First-principles data

formula, space group, case, functional, sub-direct-gap refractive index n(532 nm), birefringence at 532 nm (if below the direct band gap)
Hg₂B₅O₉Cl·H₂O, P1, "gap: HSE06, wavelength: 532, thickness: 500", "PBEsol with independent particles and HSE06's gap, at 532 nm", 1.90, 0.125